DFT results

α-quartz SiO2 [P3221], S on O's site next to Zr on Si's site, net spin 1 μB at charge +1 and 0 μB at charge 0 by HISS (remark: it has rearranged away from the named sites; one vibration describes it poorly; such barriers missed their lab check, and real ones can be far lower) -> height of the crossing point above the initial-state minimum in the configuration coordinate diagram, hole capture at q = 0 0.64 eV, Marcus barrier for valence-band hole capture by the 0 charge state 0.29 eV
ordered Hf<sub>0.5</sub>Zr<sub>0.5</sub>O<sub>2</sub> [Pc], La-on-Zr substitution (La<sub>Zr</sub>), net spin 2 μB at charge +1 and 1 μB at charge 0 by DD-r²SCAN (remark: the same atoms are lower as another defect; the host also self-traps holes; from an extrapolated curve; such barriers missed their lab check, and real ones can be far lower) -> height of the crossing point above the initial-state minimum in the configuration coordinate diagram, hole capture at q = 0 0.01 eV, Marcus barrier for valence-band hole capture by the 0 charge state 0.03 eV
InGaZnO<sub>4</sub> [P2/m], N–Li defect pair (N<sub>O</sub>–Li<sub>Zn</sub>), with its cations ordered, on the O site with 2 Ga + 2 Zn neighbours at a mean 2.03 Å, net spin 1 μB at charge +1 and 0 μB at charge 0 by DD-r²SCAN (remark: one charge is never the lowest (negative U); from an extrapolated curve; such barriers missed their lab check, and real ones can be far lower) -> height of the crossing point above the initial-state minimum in the configuration coordinate diagram, hole capture at q = 0 0.13 eV
bixbyite In<sub>2</sub>O<sub>3</sub> [Ia-3], Au-on-In substitution (Au<sub>In</sub>), on the In site with 6 O neighbours at a mean 2.18 Å, net spin 1 μB at charge +1 and 0 μB at charge 0, in a metastable form at charge 0 by HISS (remark: one charge is never the lowest (negative U); the host also self-traps holes; such barriers missed their lab check, and real ones can be far lower) -> height of the crossing point above the initial-state minimum in the configuration coordinate diagram, hole capture at q = 0 0.11 eV, Marcus barrier for valence-band hole capture by the 0 charge state 0.06 eV
β-Ga<sub>2</sub>O<sub>3</sub>, vacancy–S defect pair (V<sub>O</sub>–S<sub>O</sub>), on the O site with 3 Ga neighbours at a mean 1.91 Å and the O site with 3 Ga neighbours at a mean 1.91 Å, net spin 1 μB at charge +1 and 0 μB at charge 0, in a metastable form at charge 0 by DFT-HSE06 (remark: one charge is never the lowest (negative U); such barriers missed their lab check, and real ones can be far lower) -> classical electron-capture energy barrier from the crossing of the configuration-coordinate curves, initial charge +1 0.00 eV, Marcus electron-capture barrier, q = +1 0.01 eV
monoclinic HfO<sub>2</sub>, F–Ca defect pair (F<sub>i</sub>–Ca<sub>Hf</sub>), net spin 1 μB at charge -2 and 0 μB at charge -3, in a metastable form at charge -2 by DFT-r2SCAN (remark: one charge is never the lowest (negative U); such barriers missed their lab check, and real ones can be far lower) -> classical electron-capture energy barrier from the crossing of the configuration-coordinate curves, initial charge -2 0.45 eV
wurtzite BeO [P6<sub>3</sub>mc], B-on-Be substitution (B<sub>Be</sub>), net spin 0 μB at charge -3 and 1 μB at charge -4, in a metastable form at charge -4 by DFT-HSE06 (remark: the same atoms are lower as another defect; an unsure charge correction; one vibration describes it poorly; such barriers missed their lab check, and real ones can be far lower) -> classical electron-capture energy barrier from the crossing of the configuration-coordinate curves, initial charge -3 0.46 eV, Marcus electron-capture barrier, q = -3 0.36 eV
rutile SnO<sub>2</sub> [P4<sub>2</sub>/mnm], Cd-on-Sn substitution (Cd<sub>Sn</sub>), net spin 1 μB at charge -1 and 0 μB at charge -2 by DD-r²SCAN (remark: such barriers missed their lab check, and real ones can be far lower) -> classical electron-capture energy barrier from the crossing of the configuration-coordinate curves, initial charge -1 0.78 eV, Marcus electron-capture barrier, q = -1 0.96 eV, Marcus barrier for valence-band hole capture by the -2 charge state 0.42 eV
wurtzite GaN, Mn–Ca defect pair (Mn<sub>Ga</sub>–Ca<sub>Ga</sub>), net spin 2 μB at charge +1 and 3 μB at charge 0 by DFT-r2SCAN (remark: from an extrapolated curve; such barriers missed their lab check, and real ones can be far lower) -> classical electron-capture energy barrier from the crossing of the configuration-coordinate curves, initial charge +1 0.33 eV, height of the crossing point above the initial-state minimum in the configuration coordinate diagram, hole capture at q = 0 0.02 eV
wurtzite ZnO [P6<sub>3</sub>mc], vacancy–In defect pair (V<sub>Zn</sub>–In<sub>Zn</sub>), net spin 1 μB at charge 0 and 0 μB at charge -1 by DFT-r2SCAN (remark: such barriers missed their lab check, and real ones can be far lower) -> classical electron-capture energy barrier from the crossing of the configuration-coordinate curves, initial charge 0 0.34 eV, Marcus electron-capture barrier, q = 0 0.46 eV, height of the crossing point above the initial-state minimum in the configuration coordinate diagram, hole capture at q = -1 0.00 eV, Marcus barrier for valence-band hole capture by the -1 charge state 0.00 eV
cubic GaAs, Au interstitial (Au<sub>i</sub>), net spin 1 μB at charge 0 and 0 μB at charge -1, in a metastable form at charge -1 by HISS (remark: one charge is never the lowest (negative U); such barriers missed their lab check, and real ones can be far lower) -> classical electron-capture energy barrier from the crossing of the configuration-coordinate curves, initial charge 0 0.00 eV, Marcus electron-capture barrier, q = 0 0.00 eV
zincblende CdTe [F-43m], interstitial Te (Te<sub>i</sub>), net spin 1 μB at charge +1 and 0 μB at charge 0 by DFT-HSE06 (remark: from an extrapolated curve; such barriers missed their lab check, and real ones can be far lower) -> height of the crossing point above the initial-state minimum in the configuration coordinate diagram, hole capture at q = 0 0.01 eV